DFT results

According to rVV10, orthorhombic Hf2Ta2TeSe [Imma] has a ΔE_f of -0.54 eV/atom.
According to LDA, orthorhombic Y4As3Te [Pmmm] has a density of states within about 0.4 eV of the Fermi energy of 0.249 states/eV per atom.
According to r²SCAN, Mn substituting for Zn in Cu6ZnO8 [Fm-3m] (1 in 4) (remark: doubtful: the cells may be in different spin or electronic states, so their differences needn't come from the stated change) has a substitution energy E_sub of -1.91 eV.
At the r²SCAN level, a (100)-oriented surface of tetragonal Ra2TeF2 [I4/mmm] (8.9-Å-thick slab) shows a surface energy per unit area of 0.71 J m⁻².
According to HSE06, a (010)-oriented surface of monoclinic Pb5SnS6 [C2/m] (6.2-Å-thick slab) has a computed bandgap energy of 0.00 eV.
At the r²SCAN+D3(BJ) level, rhombohedral Pt3Se4Te2 [R3] shows a unit cell dimension a of 6.656 Å and a c of 15.52 Å.
According to HSE06, Si_Sn^0 (site 1 of 3) in orthorhombic Sn3Si4Ge7 [Imm2] (28-atom supercell, elemental reference states) (remark: doubtful: it includes the strain energy of another functional's geometry) has an E_f of -0.13 eV.
According to PBEsol, a neutral Hf-on-Ca antisite in Ca2HfPt7P3 [I-4m2] (26-atom cell) has a density of states within about 0.4 eV of the Fermi energy of 0.380 states/eV per atom.
According to rVV10, TaWSe4 [Pmma] has an incompressibility of 49 GPa.
At the LDA (VWN) level, a (001)-oriented surface of tetragonal Rb2CdF4 [I4/mmm] (13.8-Å-thick slab) (remark: doubtful: it includes the strain energy of another functional's geometry) shows a surface energy per unit area of 0.26 J m⁻².
At the r²SCAN+SOC level, a neutral N vacancy (site 1 of 2) in ScHf5N6 [C2/m] (36-atom cell) shows a density of states within about 0.4 eV of the Fermi energy of 0.292 states/eV per atom.
According to HSE06, the (001) surface of CrAu8Ag2 [P-1] (7.6 Å film) (remark: not the ground state) has a density of states within about 0.2 eV of the Fermi energy of 0.250 states/eV per atom, a spin polarization near E_F of -9.31 % and a largest atomic spin magnetic moment of 4.124 μ_B.
According to PBEsol, orthorhombic Ti3W4 [Fmm2] has a computed bandgap energy of 0.00 eV.
According to r²SCAN, tetragonal MgIrSn [P4/nmm] has an atomic volume of 19.5 A^3/atom.
At the WC level, the (110) surface of RuCuGa2 [P4/mmm] (8.8 Å film) shows a work function Φ of 4.63 eV.
At the rev-vdW-DF2 level, Sb_Ta in 2H-tantalum(IV) selenide [P63/mmc] (1 out of 8) (remark: doubtful: the cells may differ in a second way, such as a distortion that only some of them made, so their differences needn't come from the stated change) shows a density of states within about 0.4 eV of the Fermi energy of 0.600 states/eV per atom.